First-principles data

* α-quartz SiO2(0001) with 9.7 geminal silanols per nm², etch step (*O)2SiF2 + HF(g) + HF(g) → (*O)SiF3 + *OH + HF(g) (HF breaking the Si-O back bond, with a second HF as the proton's relay), 1.44 nm² cell: rev-vdW-DF2//r²SCAN+rVV10 (remark: not checked against measurements; a better way to the gas may need less) reaction energy of the product desorption step 0.34 eV